reaction N2O* → N2* + O* on Ru(0001) precovered with 1.3 DMBD per nm², 1.59 nm² cell, dmbd: 2,3-dimethylbutadiene by optB88-vdW//rev-vdW-DF2 (remark: the same calculation in rev-vdW-DF2 missed its lab check on clean surfaces' barriers) → forward barrier E_a,fwd, referenced to the adsorbed reactant 0.05 eV, transition-state energy relative to the separately adsorbed products 3.02 eV, E_a,app (from the gas-phase reactant) -1.23 eV
the reaction CH3C(C)CH* → CH3CCH* + C* on Al/Ru-terminated RuAl(110) by RPBE//rev-vdW-DF2 → forward barrier E_a,fwd, referenced to the adsorbed reactant 0.94 eV
the reaction chd* → cyclo[CH2CHCHCHCHCH]* + H* on Ir(100), chd: 1,3-cyclohexadiene by optB88-vdW//rev-vdW-DF2 (remark: the same calculation in rev-vdW-DF2 missed its lab check) → forward barrier E_a,fwd, referenced to the adsorbed reactant 0.19 eV, E_a,app (from the gas-phase reactant) -2.65 eV
the reaction CH3CH(CH3)N* → CH3CH(CH2)N* + H* on Co/Si-terminated CoSi2(110) by rev-vdW-DF2 (remark: this method missed its lab check) → forward barrier E_a,fwd, referenced to the adsorbed reactant 1.16 eV
surface decomposition of Al(C2H5)F2* to Al(C2H5)F* + F* on the Al termination of Ni2Al3(10-11) by rev-vdW-DF2 (remark: this method missed its lab check) → forward barrier E_a,fwd, referenced to the adsorbed reactant 0.51 eV, E_a,app (from the gas-phase reactant) -1.85 eV
loss of SiH3 from adsorbed Si3H8, giving SiH3SiH2* and SiH3*, on Si-terminated NbSi2(10-12) already carrying 7.8 CH3 per nm², in-plane cell area 1.53 nm² by rev-vdW-DF2 (remark: this method missed its lab check on clean surfaces' barriers; the surface itself rearranges; it may split as it lands; the saddle has no imaginary mode on a rigid slab; the layer rearranges into a higher form than its reference, and a lower one may exist; may include a further rebuilding of the surface; further bonds break past the saddle) → forward barrier E_a,fwd, referenced to the adsorbed reactant 1.09 eV
O3* → O2* + O* on Rh(111) precovered with 9.9 CO/nm², in-plane cell area 1.01 nm² by r2SCAN+rVV10//rev-vdW-DF2 (remark: the same calculation in rev-vdW-DF2 missed its lab check on clean surfaces' barriers; it may split as it lands; the slab's lower magnetic state isn't used) → forward barrier E_a,fwd, referenced to the adsorbed reactant 0.02 eV
reaction MoCp(CO)2(NO)* → Mo(CO)2(NO)* + (Cp)* on Mo(110) precovered with 11.4 O per nm², in-plane cell area 1.75 nm² by RPBE//rev-vdW-DF2 (remark: the layer rearranges into a higher form than its reference, and a lower one may exist; the layer has a lower arrangement that the search missed) → forward barrier E_a,fwd, referenced to the adsorbed reactant 3.51 eV
the reaction H2* → 2 H* on Al/Ni-terminated NiAl(110) precovered with 8.5 CH3 per nm², 0.94 nm² cell by rev-vdW-DF2 (remark: this method missed its lab check on clean surfaces' barriers; DFT didn't follow the whole path) → forward barrier E_a,fwd, referenced to the adsorbed reactant 0.90 eV, transition-state energy relative to the separately adsorbed products 1.24 eV, E_a,app (from the gas-phase reactant) 0.84 eV
CH2C(C)O(ads) → CH2CC(ads) + O(ads) on Al/Cu-terminated η2-CuAl(001) in the b < c < a axis setting by optB88-vdW//rev-vdW-DF2 (remark: the same calculation in rev-vdW-DF2 missed its lab check; the surface itself rearranges) → forward barrier E_a,fwd, referenced to the adsorbed reactant 1.13 eV
reaction Si2Cl6* → 2 SiCl3* on Si-terminated IrSi(011) (axes b < a < c) precovered with 7.6 Cl per nm², in-plane cell area 1.57 nm² by RPBE//rev-vdW-DF2 (remark: the layer rearranges into a higher form than its reference, and a lower one may exist; only an estimate, as no saddle converged; the reactant is unbound in this method, so this means little) → forward barrier E_a,fwd, referenced to the adsorbed reactant 5.88 eV
reaction Cu(cyclo[CCH2CH2CHCHCH2CH2CH])(hfac)* → Cu(hfac)* + cyclo[CCH2CH2CHCHCH2CH2CH]* on Al/Cu-terminated θ-CuAl2(101), hfac: hexafluoroacetylacetonate by r2SCAN+rVV10//rev-vdW-DF2 (remark: the same calculation in rev-vdW-DF2 missed its lab check; the saddle has no imaginary mode on a rigid slab; the barrier may be too low, as DFT didn't follow the whole path) → forward barrier E_a,fwd, referenced to the adsorbed reactant 0.22 eV
HCO* → CH* + O* on Si-terminated HfSi(210) (b < c < a) by RPBE//rev-vdW-DF2 → forward barrier E_a,fwd, referenced to the adsorbed reactant 0.83 eV
reaction Ni(tmeda)Cl2* → Ni(CH3N(CH2)CH2CH2N(CH3)CH3)Cl2* + H* on Ni/Si-terminated NiSi(111) precovered with 7.8 Ni per nm², 1.54 nm² cell, tmeda: tetramethylethylenediamine by rev-vdW-DF2 (remark: this method missed its lab check on clean surfaces' barriers; an adsorbed state may be short-lived; it may split as it lands) → forward barrier E_a,fwd, referenced to the adsorbed reactant 1.07 eV
reaction WF6* → WF5* + F* on Si-terminated tetragonal WSi2(112) precovered with 3.2 N(CH3)2 per nm², in-plane cell area 1.24 nm² by r2SCAN+rVV10//rev-vdW-DF2 (remark: the same calculation in rev-vdW-DF2 missed its lab check on clean surfaces' barriers) → forward barrier E_a,fwd, referenced to the adsorbed reactant 0.38 eV
Ta(CH3)2(NH)Cl2* decomposition to Ta(CH3)(NH)Cl2* and CH3* over the N-terminated (10-11) facet of epsilon-TaN by rev-vdW-DF2 (remark: this method missed its lab check) → forward barrier E_a,fwd, referenced to the adsorbed reactant 0.71 eV
reaction Ni(acac)* → Ni(CH3C(O)CHC(CH2)O)* + H* on Si-terminated NiSi2(111), acac: acetylacetonate by optB88-vdW//rev-vdW-DF2 (remark: the same calculation in rev-vdW-DF2 missed its lab check; the barrier may be too low, as DFT didn't follow the whole path) → forward barrier E_a,fwd, referenced to the adsorbed reactant 0.82 eV
CH3NCH(ads) → CH3N(ads) + CH(ads) on mixed-terminated (Si/Ti) Ti5Si3(0001) by rev-vdW-DF2 (remark: this method missed its lab check; the program warned about an electronic state) → forward barrier E_a,fwd, referenced to the adsorbed reactant 1.11 eV
elementary step Si(CH3)3(OC(CH3)(CHC(CH3)(O)))* → Si(CH3)3* + acac* over Pt(111), acac: acetylacetonate by optB88-vdW//rev-vdW-DF2 (remark: the same calculation in rev-vdW-DF2 missed its lab check) → forward barrier E_a,fwd, referenced to the adsorbed reactant 1.31 eV, E_a,app (from the gas-phase reactant) -0.60 eV